First-principles data

hybrid DFT (HSE06) run on Ge12 Si3 Sn1 (space group P3m1, #156) finished: calculated gap between filled and empty levels = 0.125 eV
hybrid DFT (HSE06) run on Ag6 Ba1 Ga8 Pd2 Sr3 (space group Fmm2, #42) (remark: doubtful: the cell and its end members may not have kept one structure) finished: energy of mixing from Ba2PdAg3Ga4 and Sr2PdAg3Ga4 in the P-4m2 structure = -2.546 meV/atom